DFT results

LAK on r²SCAN geometries predicts that GaN (P63mc) with Bi on 2.78% of the N sites (1.2×10²¹ cm⁻³) (periodic array of neutral dopants, at the undoped r2SCAN lattice, no spin-orbit coupling) (remark: not checked against measurements) has a calculated centroid of the Bi p-derived gap state above the VBM of 1.15 eV, a calculated Bi p gap-state band bottom, measured from the valence-band maximum of 0.76 eV, a calculated top of the Bi p level in the gap, above the valence band edge of 1.63 eV, an electron filling of the bismuth p level in the bandgap of 100 % and a share on Bi of the Bi p level in the gap of 34 %.